Simulation summary

rutile MgF₂ (space group P4₂/mnm, #136), neutral Mg vacancy, supercell of 24 atoms, under fluorine-rich conditions by SevenNet-0 (machine-learned potential) -> formation energy E_f 1.77 eV
theta-Al₂Cu, (101) facet, 11.3 Å thick film by SevenNet-l3i5 (machine-learned potential) -> E_surf 1.05 J m-2
hexagonal close-packed Zn by DFT (r2SCAN) (remark: doubtful: the k-mesh, or the interpolation on it, may be too coarse) -> lattice parameter along the a axis 2.593 angstrom, c-axis lattice parameter 5.025 angstrom [expt.: a = 2.665, c = 4.947 Å (293 K)]
SnGeSi4O12 (space group C2) by SevenNet-l3i5 (machine-learned potential) -> speed of sound (shear waves, polycrystal) 2.965 km s⁻¹, θ_D from elastic constants 401.2 K
trigonal Se (space group P3₂21, #154), Sb at a substitutional site, 1/27 substitution by PBE+D2 -> calculated energy gap between occupied and unoccupied states 0.000 eV
rhombohedral Cd₂Zn₂Te₃Se (space group R3m, #160) by Stillinger-Weber (force field) (remark: doubtful: the cell and its end members may not have kept one structure) -> CdZnSe₂–CdZnTe₂ mixing energy (R3m endmembers as reference) -3.742 meV atom⁻¹
blue gold (AuIn₂), (111) facet, 11.3 Å thick film by DFT (r2SCAN) (remark: doubtful: it includes the strain energy of another functional's geometry) -> E_surf 0.63 J m-2
monoclinic ordered Si₀.₅Ge₀.₅ (space group C2/m, #12), (001) facet, film thickness: 13.4 Å, termination: H by DFT (r2SCAN) (remark: doubtful: it includes the strain energy of another functional's geometry) -> surface formation energy with respect to the bulk and H₂ molecules 0.365 J m-2
trigonal MoSTe (space group P3̄m1, #164), sheet, 1-layer slab by PBE+D3(BJ) (remark: doubtful) -> electron affinity (EA) 3.28 eV
orthorhombic SnSi₂CGe₂ (space group Imm2, #44), (100) facet, 3.8 Å thick film by PET-MAD-S 1.6 (machine-learned potential) -> E_surf 0.98 J m-2
tetragonal LaScTe (space group P4/nmm, #129) by DFT (PBE) -> lattice parameter along the a axis 4.434 angstrom, c-axis lattice parameter 8.584 angstrom, mass density 6.129 g cm⁻³, mean NN distance 3.139 angstrom, minimum distance between any two atoms 3.079 angstrom
Sr (space group Im-3m), (001) surface, 7.0 Å film by DFT-LDA (remark: doubtful: it includes the strain energy of another functional's geometry) -> E_surf 0.43 J m-2
monoclinic ScMnAu₄ (space group C2/m, #12) by MACE-MPA-0 (machine-learned potential) (remark: without LO-TO splitting) -> highest optical phonon frequency at Γ 219 cm-1
trigonal NbSi₂C₃ (space group P3m1, #156), (112̄0) facet, 6.3 Å thick film by DFT (PBEsol) -> mean NN distance 1.857 angstrom, geometric slab thickness excluding atomic radii 4.845 angstrom, minimum distance between any two atoms 1.785 angstrom
NbW (space group Cmmm), (010) surface, 11.4 Å film by DFT (PBE) -> mean NN distance 2.753 angstrom, geometric slab thickness excluding atomic radii 9.160 angstrom, minimum distance between any two atoms 2.685 angstrom
rhombohedral RhCo₄Ni₂ (space group R3m, #160) by SevenNet-l3i5 (machine-learned potential) -> bulk modulus 217 GPa